Calculated properties

Calculations on TiSiO4 [Cmmm] with PBEsol yield a ΔHf of -2.9 eV/atom.
With SevenNet-0 (machine-learned potential), we obtain for WMoNSi [Pmm2] a ΔHf of -0.3 eV/atom.
With PBEsol, we obtain for Al3PSb2 [Imm2] a ΔHf of -0.2 eV/atom.
With r²SCAN, we obtain for Ta2WCN2 [P3m1] a ΔHf of -0.9 eV/atom.
With PBEsol+D3(BJ), we obtain for ordered GaSe0.5S0.5 [R3m] a ΔHf of -0.6 eV/atom.
Calculations on ordered Sc0.5Ga0.5N [P3m1] with revTPSS yield a ΔHf of -1.0 eV/atom.
Calculations on ordered AlAs0.5P0.5 [P3m1] with PBE yield a ΔHf of -0.6 eV/atom.
Calculations on the strontium copper selenide SrCu2Se2 [I4/mmm] with LDA yield a ΔHf of -0.9 eV/atom.
Calculations on defect chalcopyrite CdAl2Se4 [I-4] with PBEsol yield a ΔHf of -0.8 eV/atom.
With r²SCAN, we obtain for TiAgGa2 [P-6m2] a ΔHf of -0.2 eV/atom.
Calculations on ordered K0.75Li0.25I [Pm-3m] with PBEsol yield a ΔHf of -1.5 eV/atom.
Calculations on the Cu-Ir compound CuIr3 [Pm-3m] with PBEsol yield a ΔHf of 0.2 eV/atom.
Calculations on TaZr2C2N [P3m1] with PET-OMAD-S (machine-learned potential) yield a ΔHf of -1.2 eV/atom.
With PET-OMat-S (machine-learned potential), we obtain for In2BP3 [I-4m2] a ΔHf of 0.0 eV/atom.
With PBEsol, we obtain for the hafnium tantalum nitride HfTaN2 [P-6m2] a ΔHf of -1.5 eV/atom.
Calculations on ordered Mg0.5Cd0.5Se [R3m] with PBEsol yield a ΔHf of -0.9 eV/atom.
With PBEsol, we obtain for ordered TaAs0.5P0.5 [P-6m2] a ΔHf of -0.8 eV/atom.
Calculations on Nb2MoCN2 [P3m1] with PBE yield a ΔHf of -0.8 eV/atom.
With PBEsol, we obtain for B1 TiC a ΔHf of -0.9 eV/atom. When TiC (Fm-3m) is measured, the formation enthalpy is -183.7 kJ/mol (298 K, nonstoichiometric compound).
With PBEsol, we obtain for Sr4TeO3 [Pm-3m] a ΔHf of -2.0 eV/atom.
With r²SCAN, we obtain for LiO3Br [R3m] a ΔHf of -0.6 eV/atom. Experimentally, LiO3Br (phase not stated) has a formation enthalpy of -356.4 kJ/mol (single crystal, 298 K).
With PBE, we obtain for VNbCN [R3m] (remark: doubtful: it includes the strain energy of another functional's geometry) a ΔHf of -0.8 eV/atom.
With PET-OMAD-S (machine-learned potential), we obtain for NbRu2Ti [Fm-3m] a ΔHf of -0.5 eV/atom.
With LDA, we obtain for the lithium gallium oxide LiGaO2 [I41/amd] (remark: doubtful: it includes the strain energy of another functional's geometry) a ΔHf of -2.3 eV/atom.
Calculations on cubic Laves phase YPt2 with SevenNet-0 (machine-learned potential) yield a ΔHf of -1.1 eV/atom.
Calculations on hexagonal LiI with SCAN yield a ΔHf of -1.5 eV/atom. Experiment gives LiI (NaCl type, Fm-3m) a formation enthalpy of -64.6 kcal/mol (298 K).
With PBEsol, we obtain for Mg3ZnO4 [Cm] a ΔHf of -2.4 eV/atom.
Calculations on KSnP [P63mc] with PBEsol yield a ΔHf of -0.4 eV/atom.
Calculations on TaSiC2 [P-4m2] with MACE-MPA-0 (machine-learned potential) yield a ΔHf of 0.1 eV/atom.
Calculations on the Nb-Mo compound NbMo2 [P-3m1] with PET-MAD-S 1.6 (machine-learned potential) yield a ΔHf of 0.0 eV/atom.
With r²SCAN, we obtain for Ni2AgSi [Fm-3m] a ΔHf of 0.0 eV/atom.
With PBEsol, we obtain for the zirconium titanium nitride ZrTi2N3 [P-3m1] a ΔHf of -1.9 eV/atom.